Simulation summary

According to HSE06 hybrid DFT, Hf on Si's site next to interstitial K in alpha-quartz SiO2 (P3221) (remark: the host may rearrange around Hf_Si–K_i(0)) has a binding energy (positive means attraction) for neutral pair from neutral constituents of 0.96 eV.